Calculated properties

formula  space group  method  enthalpy of mixing ΔH_mix from the Cm end members AgIn2Se3I and LiIn2Se3I [meV per atom]
LiAgIn4Se6I2  P1  PBEsol  -0.388